Calculated properties

The oxygen–sulfur complex (O_As–S_As) in zinc-blende gallium arsenide (space group No. 216) (charge +1, spin 1/2, about Cs symmetry, nucleus: As with 4 Ga at 2.45 to 2.46 Å, 6.23 Å from the atom with the most spin, mean of 2 alike) was studied in r2SCAN on HSE06 geometries (remark: this charge is never the stable one; rough, as it's sensitive to the k-mesh), where its quadrupole coupling eQVzz/h of ⁷⁵As equals -6.70 MHz.